Simulation summary

Formula  Space group  System  Method  Remark  Result
Be3ZnSe4  P-43m  Ag substituting for Zn, 1 in 8  PBEsol  doubtful  cell spin magnetic moment 0.209 μB; highest spin moment of any atom 0.029 μB
ZnO2  Pa-3  Fe substituting for Zn, 25% Fe  r2SCAN+SOC  -  cell spin magnetic moment 0.001 μB; highest spin moment of any atom 2.315 μB; max. abs. orbital moment on a single atom 0.007 μB
wurtz-stannite copper zinc silicon sulfide  -  Ta-on-Cu substitution, 12.5% Ta  r2SCAN+D3(BJ)  -  cell spin magnetic moment 1.982 μB; highest spin moment of any atom 0.802 μB
Mg3Zn5S5Te3  P3m1  Ga substituting for Zn (site 5 of 5), 1 in 15  WC  doubtful: the moment doesn't fit the electron count, so bands are partly filled on this k-mesh  cell spin magnetic moment 0.870 μB; highest spin moment of any atom 0.201 μB
potassium tetrafluorobromate (KBrF$_4$)  No. 140  neutral F self-interstitial, 24-atom cell  TASK  -  cell spin magnetic moment 1 μB; highest spin moment of any atom 0.397 μB
magnesium boron nitride (Mg$_3$BN$_3$)  No. 123  C-on-N substitution (6-fold site), 1 in 24  r2SCAN+SOC  -  cell spin magnetic moment 1 μB; highest spin moment of any atom 0.285 μB; max. abs. orbital moment on a single atom 0.003 μB
ilmenite-type calcium stannate  -  Gd-on-Ca substitution, 25% Gd  PBEsol  doubtful  cell spin magnetic moment 6.836 μB; highest spin moment of any atom 6.780 μB
alpha-silicon nitride  -  In-on-Si substitution (site 2 of 2), 1 in 12  r2SCAN+rVV10  -  cell spin magnetic moment 1 μB; highest spin moment of any atom 0.219 μB
Pb$_2$HgS$_2$I$_2$  No. 12  neutral vacancy on the Pb sublattice, 35-atom cell  r2SCAN+rVV10  -  cell spin magnetic moment 1.963 μB; highest spin moment of any atom 0.352 μB
Ba$_2$LaCo$_2$TaO$_8$  No. 123  neutral vacancy on the O sublattice (next to 1 Ta), 28-atom cell  N12-SX  -  cell spin magnetic moment 6.001 μB; highest spin moment of any atom 2.539 μB
LiLa2FeO6  R-3  Pt substituting for Li, 1 in 4  BEEF-vdW  not the ground state  cell spin magnetic moment 15 μB; highest spin moment of any atom 3.119 μB
CrPd$_{14}$Te  No. 123  neutral vacancy on the Pd sublattice (site 2 of 5), 32-atom cell  r2SCAN+rVV10  doubtful  cell spin magnetic moment 5.405 μB